Calculated properties

| formula | space group | case | functional | remark | ΔEf [eV per atom] |
|---|---|---|---|---|---|
| SrCaPd4Al2 | Pmm2 | 1 + 1 superlattice | SCAN | doubtful: it includes the strain energy of another functional's geometry | -0.9 |
| monoclinic Sn2Ge2SeSTe2 | No. 7 | 2 + 2 superlattice | MACE-MPA-0 (machine-learned potential) | - | -0.3 |
| trigonal Y2Pt4PbGe | No. 164 | 1 + 1 superlattice | SCAN | doubtful: it includes the strain energy of another functional's geometry | -1.0 |
| orthorhombic TlAlPAs | No. 25 | - | PET-OMat-S+D3(BJ) (machine-learned potential) | - | -0.1 |